{"formula": "gas-phase reaction ZnCpCl → ZnCp + Cl", "xc": "a collision-limit estimate on PBE0-D3(BJ)", "remark": "not checked against measurements", "log10 of an upper bound on the high-pressure rate constant in s⁻¹ (200 °C)": -29.5, "log10 of an upper bound on the high-pressure rate constant in s⁻¹ (300 °C)": -21.4, "log10 of an upper bound on the high-pressure rate constant in s⁻¹ (400 °C)": -15.7}
{"formula": "gas-phase reaction Sc(Me-amd)Cp2 → Sc(CH3)Cp2 + CH3NCNCH3", "case": "Me-amd: N,N'-dimethylacetamidinate", "xc": "ωB97M(2)//PBE0-D3(BJ)", "remark": "the same calculation in ωB97M-V missed its lab check on main-group barriers; the saddle lies below the separated products; a bond opens before this saddle, over an unknown barrier", "activation enthalpy at 298 K (one step) [kJ/mol]": 246.2}